First-principles data

hybrid DFT (HSE06) gives near-interface H interstitial in the m-HfO₂(001)/a-SiO₂ stack (site in a-SiO₂ at 4.4 Å from interface no. 2, bound to 1 O in the +1 state and to 1 Si in the -1 state) (remark: one site in one model; a metastable level; this method missed its lab check) an E(0/-1) − E_v, m-HfO₂ of 2.63 eV, an ε(0/-1) below the conduction band minimum of monoclinic HfO₂ of 3.05 eV, a 0/-1 trap level above the valence band edge of amorphous SiO₂ of 3.23 eV and a (0/-1) charge transition level below the CBM of amorphous SiO₂ of 4.24 eV.